First-principles data

Hf2Ag3B3 [Cmcm] was studied in r2SCAN, where its volume equals 13.4 Å³ per atom.

Within HSEsol, HgIn2GeAs4 [I-42m] is found to have a volume of 26.1 Å³ per atom.

Within r2SCAN, CrMoN2 [P-3m1] is found to have a volume of 9.4 Å³ per atom.

Within r2SCAN+rVV10, LiZnSb [F-43m] is found to have a volume of 20.1 Å³ per atom.